DFT results

r2SCAN run on monoclinic GeK₂MgSSe₃ (Cm, no. 8) finished: mean Se–neighbor distance (2 nearest neighbors) = 2.497 Å, mean S–neighbor distance (2 nearest neighbors) = 2.362 Å
r2SCAN run on K4Pd2TeSe3 (Cm) finished: mean Se–neighbor distance (2 nearest neighbors) = 2.514 Å, mean Te–neighbor distance (2 nearest neighbors) = 2.626 Å
r2SCAN run on triclinic GaOPSSe₂ (P1, no. 1) finished: mean Se–neighbor distance (2 nearest neighbors) = 2.303 Å
r2SCAN run on monoclinic Au₄K₄S₃Se (Pm, no. 6) finished: mean Se–neighbor distance (2 nearest neighbors) = 2.442 Å